At the ωB97M-V/C-PCM//B3LYP-D4 level, the aqueous cleavage of the Si-C bond of Si(OH)3-C≡CH (a cluster model of a low-k film, as made or after a plasma) by F⁻ (associative pathway, 3 additional explicit waters, etchant concentration 1 mol/L) (remark: this method missed its lab check; B3LYP-D4 and ωB97M-V disagree, so the saddle may be misplaced) shows a Gibbs energy barrier at 25 °C (largest rise from the reactants or any minimum reached first) of 45.0 kJ/mol and a log10 of the Eyring rate per bond in s⁻¹ (25 °C, 1 mol/L of etchant) of 4.9.
At the r2SCAN level, the H-S pair, with H interstitial and S substituting off-center for Al, in aluminum [Fm-3m] (pair at 2.65 Å in a cell of 108 lattice sites, bridged by 2 host atoms, 4 Al in the first shell of H, 3 in that of S) shows a change in the relaxation volume on pairing of 0.2 Å³, a largest displacement of a host atom of 0.19 Å, a Bader charge of H of -1.12 e, a shortest H-Al distance of 1.83 Å, a Bader charge of S of -1.74 e and a shortest S-Al distance of 2.39 Å.
At the r2SCAN on r2SCAN+rVV10 geometries level, a Cl atom (bonded to Si of the surface) of reacted Si(nPr)Cl3 (split into C3H7Cl2Si (on O) and Cl (on Si)) on surface of dried amorphous SiO2, with exposed Si atoms under strain and 1.4 free OH per square nanometre (at a coverage of 0.69/nm²) (remark: one small patch, and a learned potential made the glass; the surface is metastable, as it has a lower form; other products may be lower) shows a Bader charge of Cl (ground state) of -0.76 e, a Bader charge of Cl (with the core hole, counting its charge) of 0.04 e and an adsorbate's gain of Bader electrons with the core hole (which overstates the charge transfer) of 0.18.
At the transition-state theory with Eckart tunneling on PW6B95-D3(BJ)//ωB97X-D3(BJ) level, the gas-phase reaction WCl5 + N2H4 → W(NH2NH)Cl4 + HCl (remark: the same calculation in ωB97M-V missed its lab check on rates; a lower saddle may exist; a far lower saddle may exist; overstated, as the saddle lies below the reactants; strong spin-orbit coupling is left out) shows a log10 of the rate constant in cm³ molecule⁻¹ s⁻¹ (100 °C, high-pressure limit) of -11.2, a log10 of the rate constant in cm³ molecule⁻¹ s⁻¹ (200 °C, high-pressure limit) of -12.1, a log10 of the rate constant in cm³ molecule⁻¹ s⁻¹ (300 °C, high-pressure limit) of -12.7 and a log10 of the rate constant in cm³ molecule⁻¹ s⁻¹ (400 °C, high-pressure limit) of -13.0.
According to RPBE, Al solute atom in the Σ9 (114)/[1-10] symmetric tilt GB of face-centred cubic Rh (one solute per 1.23 nm² of boundary area) (remark: the same calculation in r2SCAN missed its lab check) has a segregation energy from a substitutional site in bulk Rh (negative if bound) (most stable site) of -0.16 eV.
According to optB88-vdW//r2SCAN+rVV10, the reaction Ru(tmm)(CO)3 → Ru(tmm)(CO)2* + CO* (Ru(tmm)(CO)3 = tricarbonyl(trimethylenemethane)ruthenium) at a full inhibitor layer of butyltrihydroxysilane (bound by Si(nBu)(OH)3 → SiC4H11O3* + ½ H2; 5.6 per nm²) on pristine (100) surface of TiN (1.78 nm² supercell) (remark: not checked against measurements; a surface atom is drawn up, over an unknown barrier; from a constrained structure, not a true saddle; its electronic state is in doubt) has an activation barrier (from the adsorbed state) of 10.09 eV.
According to HSE06 on r2SCAN+rVV10 geometries, a single WS2 sheet placed on a single polar sheet of CuInP2Se6 (2×2 on 1×1 unit cells, mismatch taken up by the polar layer, its dipole directed away from WS2, which is on the side opposite the Cu atoms) (remark: not checked against measurements) has a valence band maximum relative to the vacuum above (at Γ in the supercell's folded zone) of -6.123 eV, a share of the valence band maximum on layer 1 from the bottom of 5 %, a share of the valence band maximum on layer 2 from the bottom of 95 %, a conduction band minimum relative to the vacuum above (at Γ in the supercell's folded zone) of -4.193 eV, a share of the conduction band minimum on layer 1 from the bottom of 98 % and a share of the conduction band minimum on layer 2 from the bottom of 2 %.
According to B3LYP-D4/C-PCM with no outer waters, [Cd(C3H4N2)(H2O)5]²⁺(aq) (octahedral, singlet, ligand bound by 1 ring N, protonated at ring N; ligand, in any protonation state: imidazole) has a O-H bond length of the most positive H of 0.971 Å, a zero-point energy of 504.9 kJ/mol and a coordination number of Cd of 6.
At the r2SCAN+rVV10 level, an antipolar o-ZrO2 (100) film (Pbca, freestanding, 6 cation layers thick) (hkl in the 10.1 × 5.3 × 5.1 Å cell setting, O → 2 Cl substitution at a coverage of 1 per 27 Å² on each surface) (remark: not checked against measurements) shows a spacing between cation layers 1 and 2 (counted from the surface, mean of both faces) of 2.341 Å, a spacing between cation layers 2 and 3 (counted from the surface, mean of both faces) of 2.713 Å and a spacing between cation layers 3 and 4 (counted from the surface, mean of both faces) of 2.328 Å.
At the r2SCAN+rVV10 level, Cl-covered GaAs(110) at a coverage of 5.9 Cl atoms/nm², starting from the clean surface (1.35 nm² surface cell) (remark: a rebuilt layer, which a real surface needn't reach; from a provisional projection) shows a mean ICOHP of the intact back bonds to As before the modification (surface Ga bonded to 1 Cl of the added atoms) of -5.17 eV and a mean ICOHP of the intact back bonds to As after the modification (surface Ga bonded to 1 Cl of the added atoms) of -5.08 eV.
According to HSE06 (relaxed in HSE06), interstitial H in amorphous InGaZnO4 (remark: a learned potential made the glass; not checked against measurements) has a standard deviation over sites of the lowest single-hop barrier (charge +1, the proton moves to another O) of 0.25 eV.
At the r2SCAN level, N_O-C_O in beta-gallium oxide (charge +3, at a 3-fold site of O, C1 symmetry, atom: the defect's C, with 1 N, 1 O and 1 Ga as neighbours) (remark: the structure may be metastable in r2SCAN) shows a single-atom (Einstein) wavenumber (stiffest axis, with all other atoms held) of 1177 cm-1, a single-atom (Einstein) wavenumber (middle axis, with all other atoms held) of 873 cm-1 and a single-atom (Einstein) wavenumber (softest axis, with all other atoms held) of 535 cm-1.
At the r2SCAN level, an O atom (bonded to 3 In; 2.89 Å from the defect) at interstitial H (charge -1; as H on metal; nearest metals In at 1.8 Å, In at 2.0 Å, In at 2.8 Å, In at 3.2 Å and In at 3.3 Å) in amorphous In2O3 (a-In2O3) (remark: such values missed their lab check; a learned potential made the glass; usually not the lowest form at this charge) shows a quadrupole coupling C_Q of ¹⁷O of 5.28 MHz and a field-gradient asymmetry η of 0.56.
According to HSE06, the Σ13 (111) twist grain boundary in diamond-cubic Si (remark: not checked against measurements) has a grain boundary energy of 0.607 J/m².
At the r2SCAN ΔSCF level, H_i-V_Zr in ordered Hf0.5Zr0.5O2 [Pc] (polar orthorhombic phase, Hf and Zr in alternate (001) planes, charge -1, atom: O with 1 H at 0.98 Å and 2 Hf at 2.09 to 2.15 Å, 1.0 Å from the defect) (remark: such values missed their lab check) shows a core-level O 1s binding-energy shift (relative to the same site in the perfect crystal) of 1.35 eV, a core-level O 1s binding-energy shift (relative to the mean over O's sites in the perfect crystal) of 1.13 eV, an initial-state part of the O 1s shift (relative to the same site in the perfect crystal) of 0.58 eV and a final-state (screening) part of the O 1s shift (relative to the same site in the perfect crystal) of 0.77 eV.
At the ωB97M-V//ωB97X-D3(BJ) level, the gas-phase ion-pair formation e⁻ + TiCl2(NEt2) → TiCl(NEt2)⁺ + Cl⁻ + e⁻ (remark: not checked against measurements) shows a thermochemical threshold energy at 0 K of 7.49 eV.